According to HSE06 on r2SCAN geometries, 4H-SiC (P63mc) doped with antimony to 3.0×10²¹ cm⁻³ (6.25% of the carbon sites) (periodic array of neutral dopants, site beside 4 Si (hexagonal), at the undoped r2SCAN lattice, site symmetry 3m, no spin-orbit coupling) (remark: not checked against measurements; another form is close in energy, and other methods may prefer it; the valence band edge is ill-defined) has a theoretical mean energy of the second-lowest minority-spin Sb p level in the gap (above the valence band edge) of 1.42 eV, a theoretical bottom of the second-lowest minority-spin Sb p level in the gap (above the valence band edge) of 1.41 eV, a theoretical top of the second-lowest minority-spin Sb p level in the gap (above the valence band edge) of 1.46 eV, a filling of the second-lowest minority-spin Sb p level in the gap of 100 % and a share on Sb of the second-lowest minority-spin Sb p level in the gap of 46 %.